HSE06 gives zinc-site indium in monoclinic Rb4CdZnSn2 in C2/m, No. 12 (1 in every 4 substituted) (remark: doubtful: it includes the strain energy of another functional's geometry) a substitution energy E_sub of 0.2 eV. PBEsol gives tetragonal Mn11FePt4Pd2Ni2 in I4mm, No. 107 (remark: doubtful) a density ρ of 11.18 g/cm³, a mean nearest-neighbor separation of 2.552 angstrom, a lattice parameter a of 3.982 angstrom, a c lattice constant of 33.18 angstrom, an average distance d_avg from Fe to the 12 nearest atoms of 2.583 angstrom and an average distance d_avg from Mn to the 12 nearest atoms of 2.660 angstrom.